Compound; Space group; Case; Theory; Remark; Result
a-In–Ga–Zn–O with cation ratio In:Ga:Zn = 2:1:3; -; In atom (bonded to 6 O at 2.11 to 2.29 Å), quenched sample no. 5, free of defects; HSE06 on r2SCAN geometries; "such values missed their lab check, which had only other elements; a learned potential made the glass"; nuclear quadrupole interaction constant C_Q(¹¹⁵In) -180 MHz
wurtzite beryllium oxide; -; Cr interstitial, minimum-energy geometry along the jump path; r2SCAN meta-GGA; not checked against measurements; V_rel (q = 0) 21.1 Å3
Bi3SbTe6; R-3m; interstitial P, an ordered alloy, with the pure elements as reservoirs; HSE06 hybrid DFT; "a lower state may be missing; not checked against measurements"; "formation energy (EF = Eg/2) 1.98 eV; most stable charge state with the Fermi level at midgap 3 e; defect formation energy at the valence band maximum (q = +3) 0.90 eV; defect formation energy at the valence band maximum (q = -1) 2.45 eV"
Mo in place of one Ti atom 3.1 Å below the Si/Ti-terminated TiSi(210) surface; -; axes b < c < a; rev-vdW-DF2; -; "Mo height above the topmost atoms of the clean surface -3.14 Å; Mo off-centering distance 0.03 Å; distance from the molybdenum atom to its nearest silicon neighbor 2.56 Å; distance from the molybdenum atom to its nearest titanium neighbor 2.90 Å; net Bader charge of Mo 0.14 e; Δr_max (host atoms) 0.10 Å"
low-cristobalite SiO2 (101) facet terminated by single silanols at 4.9/nm²; -; "O atom (in C8H24N4O3Ta; bonded to H and O) of the adsorbed product of the step O-Ta(NMe2)4* + O3 → O-Ta(NMe2)3(NMeCH2-OOOH)* (earlier: Ta(NMe2)5 binds at O-H and loses NMe2 as HNMe2), adsorbed at a surface density of 0.61 × 10¹⁴ per cm²"; HSE06 ΔSCF on r2SCAN+rVV10 geometries; "its lab check passed, but had no case like this; the product may have lower forms; less sure, as electrons probably drifted into a level that the hole pulls down"; "EB(O 1s) (adsorbate-free surface E_vac = 0, calibrated to one experimental line) 539.62 eV; O 1s core-level shift with respect to the substrate line 1.67 eV"
Ru(0001) (clean); -; "band of the rock of CH3 bonded to three Ru (the lower in wavenumber of 2 such; one mode per cell) at the reacting site after the step SiMe3* → SiMe2* + Me* (earlier: SiMe3(NMe2) dissociates at its bond to NMe2), 1.0 nm² surface cell"; r2SCAN+rVV10; "such values missed their lab check in r2SCAN+rVV10; the product may have lower forms"; "ω_harm 440 cm^-1; ω_harm (D in place of H) 329 cm^-1"
hydroxylated (-111) face of monoclinic-phase ZrO2 bearing 4.5 bridging OH groups per square nanometer; -; C atom (bonded to 3 H and C) of intact adsorbed BuNH2, adsorbed at a surface density of 0.75 × 10¹⁴ per cm²; r2SCAN+rVV10; a bond of the surface opens; "C-H bond distance 1.09 Å; bonded C–C distance 1.52 Å; vertical position with respect to the top non-H surface atom prior to adsorption 2.2 Å"
reaction Cu(Me-amd)* + H* → Cu* + HMe-amd* on Al/Cu-terminated η2-CuAl(001) (axes b < c < a); -; HMe-amd: N,N'-dimethylacetamidine, Me-amd: N,N'-dimethylacetamidinate; optB88-vdW//rev-vdW-DF2; this method puts whole depositions too far uphill; energy of reaction with all species adsorbed separately 0.08 eV